With rVV10, we obtain for Al2Ta3Ti3C4 (#156) a DOS within ~0.4 eV of E_F of 0.317 states/eV per atom. With DFT (PBEsol), we obtain for Sc3B5As8 (#6) a DOS within ~0.4 eV of E_F of 0.275 states/eV per atom. With revPBE, we obtain for Co2VMnLi4P4 (#121) a DOS within ~0.4 eV of E_F of 0.476 states/eV per atom, a spin polarization around the Fermi energy of -5.54 % and a maximum local spin moment of 1.847 Bohr magnetons. Calculations on Pd2Zn (Pnma) with revPBE (remark: doubtful) yield a DOS within ~0.4 eV of E_F of 0.346 states/eV per atom. With DFT (PBE), we obtain for a neutral C vacancy (next to 6 Nb) in TaNbC2 (R-3m) (32-atom cell) a DOS within ~0.4 eV of E_F of 0.342 states/eV per atom. With r2SCAN meta-GGA, we obtain for a P substitutional on N (P(N)) (site 1 of 3) in ordered Hf0.25Ti1.75N (#38) (1 out of 8) a DOS within ~0.4 eV of E_F of 0.475 states/eV per atom. With DFT (PBE), we obtain for the neutral Si self-interstitial (Si(i)) in YLaSi (#139) (cell size N_atoms = 30) a DOS within ~0.4 eV of E_F of 0.930 states/eV per atom. Calculations on Ga substituting for Cu in a sheet of SnCuO2 (11.1% Ga) with BLYP yield a DOS within ~0.4 eV of E_F of 0.254 states/eV per atom. Calculations on a Sn substitutional on As (Sn(As)) in ordered Ru2As0.5P0.5 (#99) (1 out of 4) with r2SCAN meta-GGA yield a DOS within ~0.4 eV of E_F of 0.933 states/eV per atom. With DFT-LDA, we obtain for a Pt substitutional on Co (Pt(Co)) in NiCoSi4 (#166) (1 out of 4) a DOS within ~0.4 eV of E_F of 0.202 states/eV per atom. Calculations on a P substitutional on As (P(As)) in Zn2Ni2SbAs (#99) (1 out of 4) with r2SCAN meta-GGA yield a DOS within ~0.4 eV of E_F of 0.374 states/eV per atom. Calculations on Ba2ZrNbO6 (Fm-3m) with DFT (PBE) (remark: doubtful) yield a DOS within ~0.4 eV of E_F of 0.213 states/eV per atom. With DFT (PBEsol), we obtain for a Si substitutional on C (Si(C)) in zirconium carbosulfide MAX phase (1 out of 8) a DOS within ~0.4 eV of E_F of 0.219 states/eV per atom. Calculations on a C substitutional on N (C(N)) (site 7 of 7) in W5V2N7 (#38) (7.14% C doping) with DFT (PBE) yield a DOS within ~0.4 eV of E_F of 0.475 states/eV per atom. Calculations on a neutral Ni vacancy (site 1 of 3) in Fe2CoPdNi4 (Pmmm) (32-atom cell) with DFT (PBEsol) yield a DOS within ~0.4 eV of E_F of 0.844 states/eV per atom, a spin polarization around the Fermi energy of -55.66 %, a total spin moment per cell of 41.02 Bohr magnetons and a maximum local spin moment of 2.881 Bohr magnetons. With r2SCAN meta-GGA, we obtain for WTaSSe3 (#156) (remark: doubtful) a DOS within ~0.4 eV of E_F of 0.361 states/eV per atom. Calculations on W2Nb2S5Se3 (#156) with r2SCAN meta-GGA (remark: doubtful) yield a DOS within ~0.4 eV of E_F of 0.350 states/eV per atom. Calculations on Zr substituting for Y in YRu3B2 (Cmmm) (under -1.6% of biaxial strain in the (10-10) plane, 1 in 6) with DFT-LDA yield a DOS within ~0.4 eV of E_F of 0.631 states/eV per atom. Calculations on AlCoRhTi (#99) with DFT (PBEsol) yield a DOS within ~0.4 eV of E_F of 0.691 states/eV per atom. With DFT (PBE), we obtain for a Fe substitutional on Co (Fe(Co)) (site 1 of 2) in Co3La2 (#64) (16.7% Fe doping) a DOS within ~0.4 eV of E_F of 1.067 states/eV per atom, a spin polarization around the Fermi energy of -31.40 %, a total spin moment per cell of 4.28 Bohr magnetons and a maximum local spin moment of 1.810 Bohr magnetons. Calculations on As substituting for Si in Co2HfSi2 (I4/mmm) (1 in 10) with rSCAN yield a DOS within ~0.4 eV of E_F of 0.502 states/eV per atom. With DFT (PBE), we obtain for an Au substitutional on Cu (Au(Cu)) in SnCuAg (#139) (10% Au doping) a DOS within ~0.4 eV of E_F of 0.342 states/eV per atom. Calculations on PtTiSe4 (#164) with GFN1-xTB (tight binding) (remark: doubtful: it relaxed to a cell whose proportions differ from the given one's by over 8%) yield a DOS within ~0.4 eV of E_F of 0.942 states/eV per atom. Calculations on a neutral C vacancy defect (Vac(C)) (next to 1 Ge and 3 Si) in Ge3Si2C (#8) (cell size N_atoms = 36) with LAK yield a DOS within ~0.4 eV of E_F of 0.089 states/eV per atom.